DFT results

gaseous ZrCl3(NiPr2)⁺, doublet, cation of: trichloro(diisopropylamido)zirconium by ωB97X-D3(BJ) → Hirshfeld charge on the Zr atom 0.69 e, Hirshfeld charge on each Cl atom -0.09 e, Hirshfeld charge on the diisopropylamido ligand 0.59 e, Hirshfeld spin population on the Zr atom 0.04, Hirshfeld spin population on each Cl atom 0.00, Hirshfeld spin population on the diisopropylamido ligand 0.94